Calculated properties

ordered W0.25Mo0.75N (space group P-3m1), neutral tungsten-site vacancy, 32-atom supercell, elemental reference states by PET-OMAD-S (machine-learned potential) → defect formation energy -0.81 eV
ordered Hf0.75Zr0.25N (space group I4/mmm), neutral nitrogen-site vacancy (next to 4 Hf and 2 Zr), 32-atom supercell, elemental reference states by WC (remark: doubtful: it includes the strain energy of another functional's geometry) → defect formation energy 3.94 eV
HfVN2 (space group P3m1), neutral vanadium-site vacancy, +2.4% biaxial (0001) strain, 36-atom supercell, elemental reference states by WC (remark: doubtful: it includes the strain energy of another functional's geometry) → defect formation energy 2.57 eV
Nb2C (space group P-3m1), neutral C vacancy, under -1% of biaxial strain in the (0001) plane, 27-atom cell, Nb-rich by PET-OMat-S (machine-learned potential) → defect formation energy 0.88 eV
β-manganese pyrovanadate, neutral oxygen-site vacancy (2-fold site), 33-atom supercell, elemental reference states by r²SCAN (remark: not the ground state; doubtful: it includes the strain energy of another functional's geometry) → defect formation energy 3.96 eV
zircon-type hafnium orthosilicate, neutral silicon-on-hafnium antisite, 36-atom supercell, elemental reference states by MACE-MPA-0 (machine-learned potential) → defect formation energy 7.23 eV
Hf2CN (space group P-3m1), neutral Hf vacancy, 36-atom cell, from the pure elements by r²SCAN → defect formation energy 6.06 eV
ZrRuO4 (space group Cmmm), neutral zirconium-site vacancy, 24-atom supercell, elemental reference states by r²SCAN (remark: doubtful: it includes the strain energy of another functional's geometry) → defect formation energy 11.92 eV
Al2NP (space group R3m), neutral hydrogen interstitial defect, 28-atom supercell, elemental reference states by LDA (remark: doubtful: it includes the strain energy of another functional's geometry) → defect formation energy 0.47 eV
ordered YTa0.5Nb0.5O4 (space group C2), neutral yttrium-site vacancy (site 1 of 2), 24-atom supercell, elemental reference states by PBEsol → defect formation energy 14.93 eV
ordered In0.5GaAl0.5O3 (space group R3), neutral gallium-on-indium antisite, 40-atom supercell, elemental reference states by PBEsol → defect formation energy -0.78 eV
paraelectric antimony sulfide iodide, neutral sulfur-site vacancy, 24-atom supercell, elemental reference states by r²SCAN+D3(BJ) → defect formation energy 1.59 eV